We ran DFT (r2SCAN) on an O atom (bonded to 1 In and 2 Ga at 1.83 to 2.14 Å) in InGaZnO4 (amorphous, low density, 4.75 g/cm³) (quenched, defect-free, sample ID 4) (remark: such values missed their lab check; a learned potential made the glass) and found that its quadrupole coupling C_Q of ¹⁷O is 4.84 MHz and its field-gradient asymmetry η is 0.33.